Relaxed structures from a DFT study of Si substituting for Ti at the metastable form of the coincidence interface of C54 TiSi2(001) with N-terminated wurtzite AlN(000-1)

They can include metastable forms and reference structures, such as a clean host or a free molecule. Learned potentials proposed many of the starting structures, and made any amorphous part.

A slab (Al36N36Si55Ti26, net moment 1.6 μB), relaxed in r2SCAN with the first 30 atoms held:
153
Lattice="9.5153 0 0 4.7153 8.2648 0 0 0 36.88" pbc="T T F"
N 11.171 5.067 13.536
N 3.264 2.288 13.556
N 4.846 5.055 13.551
N 8.016 5.071 13.63
N 9.573 7.799 13.648
N 6.41 7.801 13.685
N 6.425 2.31 13.767
N 9.617 2.317 13.761
N 12.746 7.788 13.779
Al 3.284 0.491 14.213
Al 4.761 3.267 14.203
Al 11.278 3.281 14.186
Al 6.401 5.943 14.205
Al 12.765 5.861 14.19
Al 9.617 5.959 14.163
Al 6.406 0.45 14.312
Al 9.639 0.461 14.348
Al 8.016 3.275 14.295
Si 3.304 4.128 16.388
Si 3.281 1.24 16.669
Si 5.774 5.519 16.674
Si 10.285 5.495 16.679
Si 0.882 0.023 16.814
Si 5.889 0.046 16.786
Ti 5.778 2.685 16.751
Ti 10.445 2.698 16.806
Si 8.1 3.957 16.783
Ti 8.064 6.863 16.813
Ti 12.829 6.898 16.798
Si 8.169 1.311 16.921
Si 4.857 1.38 5.724
N 3.467 0.57 6.298
N 6.256 0.576 6.288
N 4.854 2.989 6.298
N 9.624 0.482 6.475
N 8.062 3.24 6.526
N 6.442 5.967 6.508
N 12.753 5.968 6.519
N 11.161 3.241 6.576
N 9.598 5.931 6.583
Al 9.61 2.32 6.844
Al 8.024 5.042 6.842
Al 4.84 5.107 6.779
Al 6.378 7.785 6.771
Al 12.791 7.784 6.776
Al 11.174 5.046 6.854
Al 3.111 2.39 7.022
Al 6.607 2.389 7.016
Al 9.59 7.628 7.02
N 6.442 7.845 8.743
N 12.711 7.851 8.748
N 4.841 4.992 8.753
N 3.285 2.284 8.876
N 6.434 2.285 8.868
N 9.594 2.283 8.863
N 8.003 5.035 8.872
N 11.184 5.053 8.887
N 9.589 7.835 8.872
Al 9.616 0.467 9.248
Al 6.425 5.974 9.19
Al 12.768 5.983 9.181
Al 4.862 3.215 9.348
Al 8.042 3.22 9.318
Al 11.161 3.222 9.266
Al 9.587 5.949 9.264
Al 3.271 0.453 9.352
Al 6.463 0.465 9.377
N 3.271 0.45 11.247
N 9.616 0.455 11.249
N 4.867 3.214 11.244
N 11.184 3.207 11.218
N 6.416 5.996 11.173
N 9.584 5.988 11.21
N 12.786 6.005 11.171
N 6.465 0.468 11.3
N 8.019 3.208 11.284
Al 11.187 5.067 11.604
Al 3.257 2.298 11.673
Al 9.618 2.294 11.738
Al 4.844 5.076 11.654
Al 8.001 5.071 11.669
Al 6.398 7.798 11.739
Al 9.576 7.796 11.725
Al 6.441 2.307 11.781
Al 12.769 7.793 11.769
Si 4.468 3.389 18.813
Ti 11.666 4.775 18.778
Ti 4.54 0.639 18.871
Si 2.229 2.041 18.876
Si 6.926 2.029 18.918
Si 9.273 3.38 18.926
Ti 6.907 4.78 18.888
Si 4.563 6.165 18.869
Si 9.329 6.171 18.888
Si 6.843 7.52 18.907
Si 11.613 7.513 18.918
Ti 9.311 0.639 19.023
Ti 6.932 0.636 21.044
Ti 2.162 0.651 21.037
Si 4.579 2.059 21.001
Si 2.118 3.394 20.998
Si 6.881 3.384 21.033
Ti 4.533 4.764 21.011
Ti 9.28 4.787 21.042
Si 11.7 6.136 21.004
Si 6.937 6.168 21.044
Si 9.228 7.524 21.035
Si 9.322 2.058 21.076
Si 4.479 7.476 21.072
Si 5.675 1.313 23.141
Si 5.753 4.102 23.147
Si 10.528 4.095 23.15
Si 0.947 1.325 23.168
Ti 3.351 2.708 23.154
Ti 8.102 2.723 23.176
Si 3.309 5.443 23.153
Si 8.062 5.448 23.183
Ti 5.71 6.842 23.176
Ti 10.466 6.828 23.151
Si 8.108 8.244 23.176
Si 12.864 8.242 23.166
Si 0.979 0.003 25.292
Si 8.059 1.324 25.299
Ti 5.714 2.714 25.275
Ti 10.499 2.703 25.305
Si 3.363 4.098 25.309
Si 8.143 4.082 25.343
Si 5.733 5.429 25.277
Si 10.495 5.434 25.291
Ti 8.071 6.848 25.32
Ti 12.861 6.856 25.284
Si 10.454 8.232 25.263
Si 3.307 1.344 25.353
Si 6.729 1.86 27.414
Si 9.377 3.369 27.435
Si 4.639 3.657 27.351
Si 9.384 6.114 27.419
Si 4.665 6.163 27.423
Si 6.732 7.574 27.449
Si 11.593 7.569 27.35
Ti 4.485 0.515 27.488
Ti 9.2 0.628 27.485
Si 2.07 1.839 27.5
Ti 7.004 4.833 27.504
Ti 11.687 4.835 27.506
Si 3.438 2.845 29.208
Si 7.748 2.724 29.278
Si 12.926 6.729 29.323
Si 8.006 6.778 29.292
Ti 9.312 4.658 29.55
Ti 10.466 7.138 29.57
Si 5.494 1.581 29.657
Si 11.834 4.804 30.178

A slab (Al36N36Si54Ti27, net moment 5.1 μB), relaxed in r2SCAN with the first 30 atoms held:
153
Lattice="9.5153 0 0 4.7153 8.2648 0 0 0 36.88" pbc="T T F"
N 11.171 5.067 13.536
N 3.264 2.288 13.556
N 4.846 5.055 13.551
N 8.016 5.071 13.63
N 9.573 7.799 13.648
N 6.41 7.801 13.685
N 6.425 2.31 13.767
N 9.617 2.317 13.761
N 12.746 7.788 13.779
Al 3.284 0.491 14.213
Al 4.761 3.267 14.203
Al 11.278 3.281 14.186
Al 6.401 5.943 14.205
Al 12.765 5.861 14.19
Al 9.617 5.959 14.163
Al 6.406 0.45 14.312
Al 9.639 0.461 14.348
Al 8.016 3.275 14.295
Si 3.304 4.128 16.388
Si 3.281 1.24 16.669
Si 5.774 5.519 16.674
Si 10.285 5.495 16.679
Si 0.882 0.023 16.814
Si 5.889 0.046 16.786
Ti 5.778 2.685 16.751
Ti 10.445 2.698 16.806
Si 8.1 3.957 16.783
Ti 8.064 6.863 16.813
Ti 12.829 6.898 16.798
Si 8.169 1.311 16.921
N 6.452 0.465 6.488
N 11.195 3.221 6.54
N 6.423 5.976 6.528
N 3.28 0.466 6.559
N 9.619 0.464 6.554
N 4.853 3.224 6.573
N 8.023 3.22 6.554
N 9.598 5.974 6.575
N 12.767 5.978 6.565
Al 6.443 2.233 6.876
Al 3.214 2.312 6.875
Al 9.659 2.329 6.881
Al 11.23 5.018 6.863
Al 4.848 5.115 6.86
Al 7.955 5.081 6.88
Al 6.423 7.76 6.867
Al 12.695 7.794 6.852
Al 9.624 7.855 6.867
N 3.291 2.291 8.837
N 6.445 2.316 8.825
N 9.576 2.28 8.829
N 4.833 5.028 8.841
N 8.03 5.03 8.83
N 11.161 5.072 8.845
N 6.39 7.84 8.826
N 9.573 7.801 8.829
N 12.771 7.831 8.831
Al 11.183 3.217 9.218
Al 6.421 5.978 9.225
Al 12.766 5.989 9.236
Al 3.274 0.458 9.295
Al 6.46 0.467 9.267
Al 9.611 0.468 9.347
Al 4.862 3.215 9.315
Al 8.021 3.21 9.339
Al 9.589 5.977 9.31
N 3.275 0.452 11.223
N 4.868 3.208 11.232
N 11.18 3.208 11.188
N 6.433 5.987 11.189
N 9.582 5.985 11.222
N 12.77 5.995 11.198
N 6.458 0.472 11.258
N 9.616 0.471 11.293
N 8.022 3.211 11.282
Al 4.845 5.065 11.646
Al 11.183 5.058 11.627
Al 3.261 2.294 11.658
Al 8.004 5.068 11.701
Al 6.413 7.802 11.738
Al 9.578 7.811 11.711
Al 6.433 2.298 11.766
Al 9.622 2.307 11.766
Al 12.75 7.799 11.761
Si 4.468 3.389 18.815
Ti 11.664 4.774 18.781
Ti 4.539 0.639 18.871
Si 2.228 2.041 18.874
Si 6.927 2.029 18.92
Si 9.269 3.376 18.926
Ti 6.906 4.778 18.886
Si 4.563 6.163 18.872
Si 9.325 6.169 18.887
Si 6.84 7.517 18.905
Si 11.613 7.512 18.918
Ti 9.31 0.636 19.023
Ti 6.934 0.633 21.046
Ti 2.162 0.651 21.032
Si 4.575 2.058 21.003
Si 2.112 3.394 21
Si 6.877 3.384 21.039
Ti 4.532 4.762 21.017
Ti 9.277 4.787 21.041
Si 11.7 6.134 21.006
Si 6.936 6.165 21.041
Si 9.234 7.527 21.029
Si 9.32 2.054 21.075
Si 4.481 7.476 21.076
Si 5.689 1.33 23.139
Ti 10.464 6.825 23.143
Si 0.952 1.317 23.161
Ti 3.346 2.716 23.153
Ti 8.104 2.723 23.178
Si 5.754 4.099 23.163
Si 10.52 4.098 23.15
Si 3.303 5.439 23.166
Si 8.055 5.442 23.18
Ti 5.708 6.822 23.179
Si 8.1 8.232 23.159
Si 12.858 8.231 23.179
Si 10.45 8.238 25.238
Si 3.314 1.325 25.285
Si 8.065 1.333 25.297
Ti 5.729 2.698 25.306
Ti 10.48 2.7 25.28
Si 3.362 4.102 25.331
Si 8.135 4.105 25.35
Si 5.697 5.414 25.308
Si 10.481 5.433 25.302
Ti 8.07 6.846 25.314
Ti 12.857 6.841 25.314
Si 5.692 8.25 25.267
Si 11.593 7.674 27.318
Ti 4.472 0.538 27.395
Ti 9.255 0.644 27.425
Si 4.49 3.286 27.422
Si 9.306 3.342 27.406
Si 9.39 6.093 27.432
Si 6.739 7.64 27.44
Si 2.154 1.921 27.457
Ti 6.923 4.844 27.515
Ti 11.727 4.909 27.548
Si 4.697 6.193 27.472
Si 6.872 1.969 27.559
Si 8.001 6.764 29.259
Si 12.924 6.931 29.362
Si 4.8 2.019 29.505
Si 2.247 3.13 29.532
Ti 9.238 4.529 29.548
Ti 4.524 4.599 29.518
Ti 10.402 7.453 29.498
Si 6.944 3.217 29.61
Si 11.581 5.286 30.354
